DFT results

Crystal, Space group, Case, Method, Remark, Result
alpha-Al2O3, R-3c, "chromium-for-aluminum substitution, charge +1, spin 1, about C1 symmetry, nucleus: Al with 6 O at 1.83 to 2.02 Å, 2.83 Å from the atom with the most spin", r2SCAN on HSE06 geometries, "the sign means little, as η is near 1", quadrupole coupling eQVzz/h of ²⁷Al -2.19 MHz
wurtzite AlN, P6_3mc, "chromium-for-aluminum substitution, charge +1, spin 1, about C3v symmetry, nucleus: Al with 4 N at 1.87 to 1.94 Å, 3.07 Å from the atom with the most spin, mean of 3 alike", r2SCAN on HSE06 geometries, -, quadrupole coupling eQVzz/h of ²⁷Al 6.17 MHz; net spin on the atom (in its Voronoi cell) 0.006 electrons